α-AlF3(01-12) at its sixfold site, ligand transfer F* + AlCl(CH3)2 → Cl* + AlF(CH3)2, which hands Cl to a top Al atom (originally bonded to 6 F; already with 1 Cl in place of as many F), 1.92 nm² cell by r²SCAN+rVV10 (remark: the ligand ends on another atom) -> Cl-Al distance in the product between the atoms that were meant to bond 4.63 Å